Within r2SCAN, NbO(PO4) (space group P4/nmm) (temperature: 600) is found to have a lattice thermal conductivity in its best direction at 600 K by the Boltzmann equation in r2SCAN of 6.45 W/(m K), a mean lattice thermal conductivity with one isotope of each element at 600 K by the Boltzmann equation in r2SCAN of 6.01 W/(m K), a share of the heat-carrying phonons' scattering that is by four-phonon collisions at 600 K by the Boltzmann equation in r2SCAN of 22 % and a free path beyond which half of the heat is carried at 600 K by the Boltzmann equation in r2SCAN of 7.2 nm.
Within r2SCAN, CeThO4 (space group No. 123) (temperature: 600) is found to have a lattice thermal conductivity in its best direction at 600 K by the Boltzmann equation in r2SCAN of 5.42 W/(m K), a mean lattice thermal conductivity with one isotope of each element at 600 K by the Boltzmann equation in r2SCAN of 5.14 W/(m K), a share of the heat-carrying phonons' scattering that is by four-phonon collisions at 600 K by the Boltzmann equation in r2SCAN of 9 % and a free path beyond which half of the heat is carried at 600 K by the Boltzmann equation in r2SCAN of 4.9 nm.
ZrO2 (space group Pca21) (temperature: 600) was studied in r2SCAN, where its lattice thermal conductivity in its best direction at 600 K by the Boltzmann equation in r2SCAN equals 5.32 W/(m K), its lattice thermal conductivity in its worst direction at 600 K by the Boltzmann equation in r2SCAN equals 4.18 W/(m K), its ratio of the best direction's lattice thermal conductivity to the worst's at 600 K by the Boltzmann equation in r2SCAN equals 1.27, its mean lattice thermal conductivity with one isotope of each element at 600 K by the Boltzmann equation in r2SCAN equals 4.73 W/(m K), its mean width of the phonons, as a share of their frequency, at 600 K by the Boltzmann equation in r2SCAN equals 4.0 % and its share of the lattice thermal conductivity that is tunnelling between modes at 600 K by the Boltzmann equation in r2SCAN equals 17 %.